{"compound": "Ac(CN2)Br", "space_group": "P21/m", "method": "DFT (r2SCAN)", "theoretical minimum direct energy gap [eV]": 4.54, "theoretical band-gap energy (incl. SOC) [eV]": 4.22}
{"compound": "Cu5(SeO3)4Cl2", "space_group": "P21/c", "method": "hybrid DFT (HSE06)", "theoretical minimum direct energy gap [eV]": 3.39}
{"compound": "TlAgRe2O8", "space_group": "C2/m", "method": "hybrid DFT (HSE06)", "theoretical minimum direct energy gap [eV]": 4.25, "theoretical band-gap energy (incl. SOC) [eV]": 4.15, "theoretical minimum direct band gap with spin-orbit coupling [eV]": 4.15}
{"compound": "Ag5BiS4", "space_group": "Immm", "method": "hybrid DFT (HSE06)", "theoretical minimum direct energy gap [eV]": 1.40, "theoretical band-gap energy (incl. SOC) [eV]": 0.67, "theoretical minimum direct band gap with spin-orbit coupling [eV]": 1.11}
{"compound": "Li2CoF5 (lithium cobalt fluoride)", "space_group": "C2/c", "method": "hybrid DFT (HSE06)", "theoretical minimum direct energy gap [eV]": 4.21}
{"compound": "SrFe2O4 (strontium iron oxide)", "space_group": "P21/c", "method": "hybrid DFT (HSE06)", "theoretical minimum direct energy gap [eV]": 4.53}
{"compound": "BaTbAgTe3 (barium terbium silver telluride)", "space_group": "Cmcm", "method": "hybrid DFT (HSE06)", "remark": "4f levels left out", "theoretical minimum direct energy gap [eV]": 1.62, "theoretical band-gap energy (incl. SOC) [eV]": 1.07, "theoretical minimum direct band gap with spin-orbit coupling [eV]": 1.43}
{"compound": "KYCdSe3 (potassium yttrium cadmium selenide)", "space_group": "Cmcm", "method": "hybrid DFT (HSE06)", "theoretical minimum direct energy gap [eV]": 3.00, "theoretical band-gap energy (incl. SOC) [eV]": 2.87, "theoretical minimum direct band gap with spin-orbit coupling [eV]": 2.87}
{"compound": "Rb2RuCl4F2", "space_group": "C2/m", "method": "hybrid DFT (HSE06)", "theoretical minimum direct energy gap [eV]": 2.33}
{"compound": "CdCoPu2O8 (cadmium cobalt plutonium oxide)", "space_group": "Cmmm", "method": "r2SCAN+U", "theoretical minimum direct energy gap [eV]": 0.65, "theoretical band-gap energy (incl. SOC) [eV]": 0.54}
{"compound": "C14H12CuN4O4", "space_group": "C2/c", "method": "hybrid DFT (HSE06)", "theoretical minimum direct energy gap [eV]": 4.06}
{"compound": "Ag3NiF6 (silver nickel fluoride)", "space_group": "P21/c", "method": "r2SCAN+U", "theoretical minimum direct energy gap [eV]": 0.37}
{"compound": "Ag3NbO4 (silver niobium oxide)", "space_group": "C2/c", "method": "hybrid DFT (HSE06)", "theoretical minimum direct energy gap [eV]": 2.56, "theoretical band-gap energy (incl. SOC) [eV]": 2.08}
{"compound": "Na2Pu2O7 (sodium plutonium oxide)", "space_group": "P21/m", "method": "r2SCAN+U", "theoretical minimum direct energy gap [eV]": 1.27, "theoretical band-gap energy (incl. SOC) [eV]": 0.84}
{"compound": "Tl2UO2(PO4)2", "space_group": "P-1", "method": "DFT (r2SCAN)", "theoretical minimum direct energy gap [eV]": 2.40, "theoretical band-gap energy (incl. SOC) [eV]": 2.07}
{"compound": "AcGeF7", "space_group": "P21/m", "method": "hybrid DFT (HSE06)", "theoretical minimum direct energy gap [eV]": 8.85, "theoretical band-gap energy (incl. SOC) [eV]": 8.81, "theoretical minimum direct band gap with spin-orbit coupling [eV]": 8.84}
{"compound": "CsBa2Co2F11", "space_group": "I-4m2", "method": "hybrid DFT (HSE06)", "theoretical minimum direct energy gap [eV]": 4.14}
{"compound": "K3Mg2SnCl9 (potassium magnesium tin chloride)", "space_group": "P-3m1", "method": "hybrid DFT (HSE06)", "theoretical minimum direct energy gap [eV]": 4.51, "theoretical band-gap energy (incl. SOC) [eV]": 4.11, "theoretical minimum direct band gap with spin-orbit coupling [eV]": 4.45}
{"compound": "Rb2Ag2ZrSeS3", "space_group": "P1", "method": "hybrid DFT (HSE06)", "theoretical minimum direct energy gap [eV]": 3.30, "theoretical band-gap energy (incl. SOC) [eV]": 2.84}
{"compound": "KTl4I5 (potassium thallium iodide)", "space_group": "Immm", "method": "hybrid DFT (HSE06)", "theoretical minimum direct energy gap [eV]": 2.95, "theoretical band-gap energy (incl. SOC) [eV]": 2.52, "theoretical minimum direct band gap with spin-orbit coupling [eV]": 2.52}
{"compound": "CeAc2N3 (cerium actinium nitride)", "space_group": "Cmc21", "method": "hybrid DFT (HSE06)", "theoretical minimum direct energy gap [eV]": 1.18}
{"compound": "Ca3FeRhO6", "space_group": "R-3c", "method": "GW (G0W0@r2SCAN)", "theoretical minimum direct energy gap [eV]": 2.70, "theoretical band-gap energy (incl. SOC) [eV]": 2.67, "quasiparticle residue at the top of the valence band": 0.73, "renormalisation factor Z at the conduction-band minimum": 0.65}
{"compound": "KAgY2F8", "space_group": "Pmmm", "method": "hybrid DFT (HSE06)", "theoretical minimum direct energy gap [eV]": 5.51, "theoretical band-gap energy (incl. SOC) [eV]": 5.37, "theoretical minimum direct band gap with spin-orbit coupling [eV]": 5.37}
{"compound": "Ba3SrTe4 (barium strontium telluride)", "space_group": "Cmmm", "method": "hybrid DFT (HSE06)", "theoretical minimum direct energy gap [eV]": 2.31, "theoretical band-gap energy (incl. SOC) [eV]": 2.01, "theoretical minimum direct band gap with spin-orbit coupling [eV]": 2.01}